Calculated properties

DD-PBE0 on HSE06 geometries predicts that the Al-Si pair (Al(B)–Si(B)) in h-boron nitride [P6_3/mmc] (at the measured lattice, charge 0, spin 1/2, about C1 symmetry, nucleus: B with 3 N at 1.43 to 1.46 Å, 2.62 Å from the atom with the most spin) has an a_iso(¹¹B) of -1.60 MHz, a b(¹¹B) (A∥ = a + 2b) of 0.61 MHz, a nuclear quadrupole coupling constant of ¹¹B of 3.72 MHz and an atomic spin population (Voronoi partitioning) of 0.004 electrons.